Computed values

Formula; Space group; Method; Result; measured
Ga₂InSe₂S; Cm; HSE; theoretical E_g (direct) 1.74 eV; -
CaCuH; R-3m; r²SCAN; magnetic moment per atom 0.00 μB/atom; -
wurtzite-stannite CdCu₂GeS₄; Pmn2₁; r²SCAN; "calculated density 4.62 g cm⁻³; energy relative to competing phases -3 meV per atom; crystal binding energy relative to isolated atoms 3.58 eV/atom"; density = 4.6067 g/cm³ (orthorhombic, X-ray density)
Al₃TiY₂; R3̄m; r²SCAN; "calculated density 4.05 g cm⁻³; energy relative to competing phases -18 meV per atom; crystal binding energy relative to isolated atoms 4.44 eV/atom; total density of states (TDOS) at E_F 0.30 per eV per atom"; -
TiCaO₃; R3c; r²SCAN; "hydrostatic charge constant (d_h) 28.2 pC/N; minimum principal piezoelectric strain coefficient for a field along the polar axis -1.3 pC/N; largest shear piezoelectric strain constant 74.9 pC/N; maximum thickness-shear mode (TSM) coupling k² 36.2 %"; -
PbLu2F8; C2/m; r²SCAN; E_f -3.90 eV/atom; -
LiClF₂; C2/m; r²SCAN+rVV10; "calculated density 2.65 g cm⁻³; crystal binding energy relative to isolated atoms 2.96 eV/atom"; -
Sn₁₁PbN₁₆; P4̄m2; HSE; theoretical E_gap 1.39 eV; -
MoBiLuO₆; Pca2₁; HSE; "theoretical E_g (direct) 3.56 eV; bandgap calculated with spin–orbit coupling (SOC) 3.45 eV"; -
MgHSCl; Pmn21; HSE; theoretical E_gap 4.91 eV; -
Cd₂PtMg; Fm3̄m; r²SCAN, from the optical spectrum; Drude plasma energy ħω_p 7.95 eV; -
cubic perovskite PdCaH₃; -; r²SCAN; E_f -0.58 eV/atom; -
Os₂TiHf; P4/mmm; PBEsol, harmonic; "lowest Γ-point optical phonon frequency (PBEsol, negative if imaginary) 133 1/cm; GGA-PBEsol frequency of the top Gamma-point phonon excluding the LO shift 345 1/cm; PBEsol frequency of the softest cell-doubling mode (negative values denote imaginary modes) 63 1/cm; PBEsol minimum phonon frequency ω_min (negative if imaginary, otherwise set to 0) 0 1/cm; PBEsol highest phonon frequency ω_max 345 1/cm; ⟨ω_ph⟩ from PBEsol 176 1/cm"; -
double perovskite La₂LiSbO₆; -; G0W0@r²SCAN (with r²SCAN's spin-orbit coupling added); "theoretical G0W0+SOC direct band gap 7.22 eV; theoretical difference between the direct and fundamental band gaps (G0W0+SOC) 0.27 eV"; -
Al₂AgPSe₂; I4̄m2; r²SCAN+rVV10; magnetic moment per atom 0.00 μB/atom; -
In₈IrYb₂; P4/mmm; GGA-PBEsol; "twice the first moment of the Eliashberg function α²F(ω) 30 meV²; logarithmically averaged phonon energy ħω_log 9.7 meV"; -